DFT results

At the r2SCAN level, Ta18GaGe11 (tantalum gallium germanide) [No. 5] (no spin) shows a volume of 16.5 Å³/atom.

According to r2SCAN, BaLaO (barium lanthanum oxide) [No. 129] has a volume of 39.2 Å³/atom.

According to r2SCAN+U+rVV10, CuMn2O6 (copper manganese oxide) [No. 162] has a volume of 9.3 Å³/atom.

At the r2SCAN level, TbDy [P-6m2] shows a volume of 32.4 Å³/atom.